DFT results

At the ωB97M-V/SMD//B3LYP-D4 with no outer waters level, the neutral complex [BF2(OH)(H2O)] in water (singlet tetrahedral complex) shows an IAO-derived charge on the boron atom of 1.08 e, an average IAO charge per F ligand of -0.51 e, a q_IAO(OH ligand) of -0.39 e, a net charge on the water ligand from IAO population analysis of 0.33 e and an IAO charge on the most positive H of 0.463 e.

According to ωB97M-V/SMD//B3LYP-D4 with no outer waters, the [BF2(OH)2]⁻ anion in water (singlet tetrahedral complex) has an IAO-derived charge on the boron atom of 1.02 e, an average IAO charge per F ligand of -0.55 e, a ⟨q_IAO⟩ of the OH ligands of -0.46 e and an IAO charge on the most positive H of 0.394 e.

According to ωB97M-V/SMD//B3LYP-D4 with no outer waters, the [BOF3]²⁻ dianion in the aqueous phase (singlet tetrahedral complex) has an IAO-derived charge on the boron atom of 0.95 e, an average IAO charge per F ligand of -0.59 e and an IAO atomic charge of the oxido ligand of -1.17 e.

According to ωB97M-V/SMD//B3LYP-D4 with no outer waters, the neutral complex [B(C2H4NO2)(OH)2] in water (tetrahedral, singlet, ligand bound by 1 amine N and 1 carboxyl O; ligand, in any protonation state: glycinate) has an IAO-derived charge on the boron atom of 0.91 e, an intrinsic atomic orbital charge on the glycinate ligand of -0.12 e, a ⟨q_IAO⟩ of the OH ligands of -0.40 e and an IAO charge on the most positive H of 0.404 e.